With CCSD(T)//ωB97X-D3(BJ), we obtain for e + In(CF3) → In+ + CF3- + e (ion-pair production, gas phase) (remark: not checked against measurements) a thermodynamic energy threshold E_thr at 0 K of 6.46 eV. With RPBE on rescaled rev-vdW-DF2 geometries, we obtain for substitutional Ti on the Ni site 0.7 Å below the Ni-terminated δ-Ni2Si(100) surface (indexed with b < a < c) (remark: the same calculation in rev-vdW-DF2 missed its lab check on pure metals; the clean slab may be magnetic; a host atom moved far off its site) a Ti_Ni defect formation energy (μ_Ti from solid Ti, μ_Ni from ferromagnetic bulk Ni) of 0.57 eV. Calculations on the gas-phase reaction CH3CH2OH + cyclo[OSiH2OSiH2OSiH2OSiH2] → CH3CH2OSiH2OSiH2OSiH2OSiH2OH (second reactant: a molecular model of a siloxane ring of four Si; surface modeled: silica) with transition-state theory with Eckart tunneling on ωB97M-V//ωB97X-D3(BJ) (remark: not checked against measurements) yield a log₁₀ of the rate coefficient in cm³ molecule⁻¹ s⁻¹ at 100 °C in the high-pressure limit of -27.7, a log₁₀ of the rate coefficient in cm³ molecule⁻¹ s⁻¹ at 200 °C in the high-pressure limit of -25.1, a log₁₀ of the rate coefficient in cm³ molecule⁻¹ s⁻¹ at 300 °C in the high-pressure limit of -23.3 and a log₁₀ of the rate coefficient in cm³ molecule⁻¹ s⁻¹ at 400 °C in the high-pressure limit of -22.1. With RPBE, we obtain for Ni3Sb [Pmmn] (with the a axis shorter than b) (remark: not checked against measurements) a Sharvin conductance per unit area through the (111) plane of 0.843 ×10¹⁵ S/m² and a mean ballistic G/A, averaged over all planes of 0.816 ×10¹⁵ S/m². Calculations on initially bare MgO(100), after adsorbing 8.5 HF per nm² (1.41 nm² cell) with RPBE//r²SCAN+rVV10 (remark: a rebuilt layer, which a real surface needn't reach) yield a modification-induced vacuum level shift, measured against the potential deep inside the slab of 0.04 eV. Calculations on the aqueous equilibrium [TeO(HO2)2(OH)3]⁻ + H2O2 ⇌ [TeO(HO2)3(OH)2]⁻ + H2O (ligand, in any protonation state: peroxide) with ωB97M-V/SMD//B3LYP-D4 with 12 explicit outer waters (remark: not checked against measurements, and ωB97M-V/SMD's mean absolute error on binding constants is 1.8 log units) yield a log_10 K (25 °C) of -4.6 and a standard reaction free energy ΔG° at 25 °C of 26.4 kJ mol⁻¹. With r²SCAN + SOC, we obtain for YPdGa2 [No. 63] (geometry optimized at the r²SCAN level, axis convention a < c < b) a ρ₀λ product along a (constant mean free path approximation) of 13.9 ×10⁻¹⁶ Ω m², a ρλ along the b axis at constant λ of 17.7 ×10⁻¹⁶ Ω m², a c-axis ρ₀λ figure of merit in the constant-mean-free-path approximation of 16.8 ×10⁻¹⁶ Ω m² and a ρλ product (constant mean free path, from the direction-averaged conductivity) of 16.0 ×10⁻¹⁶ Ω m². Calculations on gaseous SrF (name: strontium monofluoride) with PBE0-D3(BJ)//ωB97X-D3(BJ) (remark: not checked against measurements) yield an ionisation energy (vertical) of 5.51 eV, an ionization energy (adiabatic) of 5.41 eV, a vertical electron affinity of 0.89 eV, an EA_adiab of 0.88 eV and an anion VDE of 0.94 eV.